Simulation summary

surface reaction cyclo[C(CH2CH3)(SiI3)CHCHCHCH](ads) → cyclo[C(CH2CH3)(SiI2)CHCHCHCH](ads) + I(ads) on NiSi(111) with mixed Ni/Si termination by r2SCAN+rVV10//rev-vdW-DF2 (remark: not checked against measurements) -> reaction energy with each species adsorbed separately -1.95 eV
the reaction HF* → F* + H* on Mo(110) precovered with 7.1 F per nm², 1.12 nm² cell by rev-vdW-DF2 (remark: not checked against measurements; the layer rearranges into a higher form than its reference, and a lower one may exist; an adsorbed state may be short-lived) -> reaction energy with each species adsorbed separately -1.12 eV